Simulation summary

## ε-W2C, dilute O atom occupying a C lattice site
DFT (r2SCAN) results
heat of solution at saturation: 2.49 eV
change of volume: 1.5 Å³ per solute atom

## Ba2Mn3Sb2O2 (I4/mmm, No. 139), dilute limit of Cu doping
DFT (r2SCAN) results
remark: it replaces Mn
heat of solution at saturation: 0.33 eV
change of volume: -9.4 Å³ per solute atom

## TaRhGe (Pnma, No. 62), dilute limit of Sr doping
DFT (r2SCAN) results
remark: it replaces Ta
heat of solution at saturation: 2.96 eV
change of volume: 12.2 Å³ per solute atom

## Ti3P-type Nb3Si (P42/n), dilute Ga solute
DFT (r2SCAN) results
remark: it replaces Si
heat of solution at saturation: 0.43 eV
change of volume: 2.1 Å³ per solute atom

## Sc6In2O (Fm-3m, No. 225), dilute limit of Nb doping
DFT (r2SCAN) results
remark: it replaces In
heat of solution at saturation: 0.47 eV
change of volume: 1.1 Å³ per solute atom
solute moment: -0.4 μB

## Sr2Bi2Ti2OF2 (I4/mmm), dilute Se solute
DFT (r2SCAN) results
remark: it replaces Bi
heat of solution at saturation: 0.69 eV
change of volume: -6.2 Å³ per solute atom

## ordered TiGe0.25Si1.75 (I2_12_12_1, No. 24), dilute limit of Ga doping
DFT (r2SCAN) results
remark: it replaces Ge
heat of solution at saturation: 0.15 eV
change of volume: 0.9 Å³ per solute atom

## CaMg2Au (Cmcm, No. 63), dilute limit of Si doping
DFT (r2SCAN) results
remark: it replaces Au
heat of solution at saturation: 0.39 eV
change of volume: -5.0 Å³ per solute atom

## tetragonal Mo5Si3 (I4/mcm), dilute Sb solute
DFT (r2SCAN) results
remark: it replaces Si
heat of solution at saturation: 1.55 eV
change of volume: 8.6 Å³ per solute atom

## hexagonal WC (P-6m2), dilute Sr solute on W's site
DFT (r2SCAN) results
heat of solution at saturation: 8.73 eV
change of volume: 10.4 Å³ per solute atom

## Cu3Sn (P6_3/mmc, No. 194), dilute limit of Ge doping
DFT (r2SCAN) results
remark: it replaces Sn
heat of solution at saturation: 0.13 eV
change of volume: -6.1 Å³ per solute atom

## Ti3SiN2 (P6_3/mmc, No. 194), dilute limit of La doping
DFT (r2SCAN) results
remark: it replaces Ti
heat of solution at saturation: 3.67 eV
change of volume: 16.7 Å³ per solute atom

## Nb2B3 (Cmcm, No. 63), dilute limit of S doping
DFT (r2SCAN) results
remark: it replaces Nb
heat of solution at saturation: 3.99 eV
change of volume: 1.6 Å³ per solute atom

## Ni3Ti-type TiPd3, dilute limit of Cu doping
DFT (r2SCAN) results
remark: it replaces Ti
heat of solution at saturation: -0.48 eV
change of volume: -2.0 Å³ per solute atom

## LiTbGe (P-62m, No. 189), dilute limit of Au doping
DFT (r2SCAN) results
remark: it replaces Ge
heat of solution at saturation: -0.22 eV
change of volume: 3.1 Å³ per solute atom

## Ni3Sn4 (C2/m, No. 12), dilute limit of Nb doping
DFT (r2SCAN) results
remark: it replaces Sn
heat of solution at saturation: 1.23 eV
change of volume: -4.6 Å³ per solute atom

## Nb2C (Pnma, No. 62), dilute limit of Mo doping
DFT (r2SCAN) results
remark: it replaces Nb
heat of solution at saturation: 0.23 eV
change of volume: -2.8 Å³ per solute atom

## Zr4BN3 (Pm-3m, No. 221), dilute limit of Co doping
DFT (r2SCAN) results
remark: it replaces B
heat of solution at saturation: 1.88 eV
change of volume: 5.6 Å³ per solute atom

## Sc3Fe2Si3 (Cmcm, No. 63), dilute limit of Ga doping
DFT (r2SCAN) results
remark: it replaces Si
heat of solution at saturation: 0.30 eV
change of volume: 3.5 Å³ per solute atom

## HfMoN2 (Pnma, No. 62), dilute limit of V doping
DFT (r2SCAN) results
remark: it replaces Mo
heat of solution at saturation: -0.03 eV
change of volume: -2.3 Å³ per solute atom

## Ti3W (Fm-3m, No. 225), dilute limit of In doping
DFT (r2SCAN) results
remark: it replaces W
heat of solution at saturation: -0.75 eV
change of volume: 9.2 Å³ per solute atom

## rock-salt VN, dilute limit of In doping
DFT (r2SCAN) results
remark: it replaces V
heat of solution at saturation: 3.11 eV
change of volume: 8.6 Å³ per solute atom

## orthorhombic PdSe2, dilute limit of V doping
r2SCAN+rVV10 results
remark: it replaces Pd
heat of solution at saturation: 1.01 eV
change of volume: -1.6 Å³ per solute atom
solute moment: 2.2 μB

## BaIn4 (I4/mmm, No. 139), dilute limit of Sn doping
DFT (r2SCAN) results
remark: it replaces In
heat of solution at saturation: 0.07 eV
change of volume: 4.0 Å³ per solute atom